First-principles data

Pb4CdSeTe4 in Imm2, orthorhombic by PBEsol => elastic Debye temperature 177.2 K